First-principles data

We ran r2SCAN+rVV10 on bis(ethylcyclopentadienyl)ruthenium adsorbed on a full inhibitor layer of (dimethylamino)trimethylsilane (bound by SiMe3(NMe2) → SiC5H14N* + ½ H2; 2.0 per nm²), less one molecule per cell, on clean molybdenum (110) surface (1.54 nm² cell) and found that its closest C···Mo contact, C of the molecule to Mo of the surface is 2.33 Å, its closest Ru···Mo contact, Ru of the molecule to Mo of the surface is 2.35 Å, its h(Ru) of the precursor above the uppermost heavy atom of the unperturbed layer is -2.9 Å and its Bader charge of the adsorbate is -1.54 e.